{"formula": "MnNi3Ga2", "sg": "P-3m1, trigonal", "case": "(10-10)-oriented surface, 14.0 Å film", "xc": "DFT-PBEsol", "mean distance to the nearest neighbour [Å]": 2.415, "distance between the film's outermost nuclei [Å]": 12.75, "shortest distance between two atoms [Å]": 2.317}
{"formula": "WRh3", "sg": "Pmmn, orthorhombic", "case": "(001)-oriented surface, 4.7 Å film", "xc": "DFT-r2SCAN", "mean distance to the nearest neighbour [Å]": 2.574, "distance between the film's outermost nuclei [Å]": 2.999, "shortest distance between two atoms [Å]": 2.555}
{"formula": "AgZn2GaS4", "case": "thin (100)-oriented layer, about 11 Å thick ({110} on the underlying tetragonal axes), with Se for the outermost S", "xc": "DFT-PBEsol", "mean distance to the nearest neighbour [Å]": 2.290, "height between the outermost atoms [Å]": 11.49, "distance from a replaced site to the nearest atom of the rest of the film [Å]": 2.277}
{"formula": "Sc3Pt4In", "sg": "R-3m, rhombohedral", "case": "(10-10)-oriented surface, 4.0 Å film", "xc": "DFT-r2SCAN", "mean distance to the nearest neighbour [Å]": 2.621, "distance between the film's outermost nuclei [Å]": 2.939, "shortest distance between two atoms [Å]": 2.447}
{"formula": "LaAuCu2", "sg": "R3m", "case": "(11-20) surface, 8.6 Å film", "xc": "DFT-r2SCAN", "mean distance to the nearest neighbour [Å]": 2.641, "distance between the film's outermost nuclei [Å]": 6.469, "shortest distance between two atoms [Å]": 2.441}
{"formula": "D019 Co3Pt", "case": "(0001)-oriented surface, 8.2 Å film", "xc": "DFT-r2SCAN", "mean distance to the nearest neighbour [Å]": 2.452, "distance between the film's outermost nuclei [Å]": 6.279, "shortest distance between two atoms [Å]": 2.410}
{"formula": "Pd2Ni", "sg": "I4/mmm, tetragonal", "case": "(001)-oriented surface, 21.8 Å film", "xc": "DFT-PBEsol", "mean distance to the nearest neighbour [Å]": 2.563, "distance between the film's outermost nuclei [Å]": 19.70, "shortest distance between two atoms [Å]": 2.547}
{"formula": "ScZrPSe", "sg": "R3m, rhombohedral", "case": "(11-20)-oriented surface, 5.5 Å film", "xc": "DFT-r2SCAN", "mean distance to the nearest neighbour [Å]": 2.547, "distance between the film's outermost nuclei [Å]": 4.030, "shortest distance between two atoms [Å]": 2.481}
{"formula": "La2CoPtO6", "sg": "P21/c", "case": "(010) surface, 11.6 Å film", "xc": "DFT-PBEsol", "mean distance to the nearest neighbour [Å]": 2.034, "distance between the film's outermost nuclei [Å]": 10.64, "shortest distance between two atoms [Å]": 1.790}
{"formula": "PrCd2", "case": "thin (10-10)-oriented layer, about 9 Å thick, with In for the outermost Cd", "xc": "DFT-PBEsol", "mean distance to the nearest neighbour [Å]": 3.001, "height between the outermost atoms [Å]": 7.453, "distance from a replaced site to the nearest atom of the rest of the film [Å]": 3.028}
{"formula": "MnNi3Ga", "case": "thin (110)-oriented layer, about 8 Å thick (on the ordered crystal's own axes), with Au for the outermost Ni", "xc": "DFT-PBEsol", "mean distance to the nearest neighbour [Å]": 2.434, "height between the outermost atoms [Å]": 7.534, "distance from a replaced site to the nearest atom of the rest of the film [Å]": 2.540}
{"formula": "MgZr2N3", "sg": "Pnma, orthorhombic", "case": "(001)-oriented surface, 14.3 Å film", "xc": "DFT-r2SCAN", "mean distance to the nearest neighbour [Å]": 2.165, "distance between the film's outermost nuclei [Å]": 12.67, "shortest distance between two atoms [Å]": 2.079}
{"formula": "HfRh6Al5", "sg": "Cmmm, orthorhombic", "case": "(010)-oriented surface, 12.6 Å film", "xc": "DFT-r2SCAN", "mean distance to the nearest neighbour [Å]": 2.568, "distance between the film's outermost nuclei [Å]": 10.83, "shortest distance between two atoms [Å]": 2.528}
{"formula": "SmSF", "sg": "P4/nmm, tetragonal", "case": "(100)-oriented surface, 3.9 Å film", "xc": "DFT-PBEsol", "mean distance to the nearest neighbour [Å]": 2.476, "distance between the film's outermost nuclei [Å]": 2.863, "shortest distance between two atoms [Å]": 2.376}
{"formula": "CaPd2Au4", "sg": "I4/mmm, tetragonal", "case": "(101)-oriented surface, 8.4 Å film", "xc": "DFT-r2SCAN", "mean distance to the nearest neighbour [Å]": 2.773, "distance between the film's outermost nuclei [Å]": 6.754, "shortest distance between two atoms [Å]": 2.714}
{"formula": "Pd8InSn2", "sg": "Immm, orthorhombic", "case": "(001)-oriented surface, 18.2 Å film", "xc": "DFT-r2SCAN", "mean distance to the nearest neighbour [Å]": 2.700, "distance between the film's outermost nuclei [Å]": 16.45, "shortest distance between two atoms [Å]": 2.632}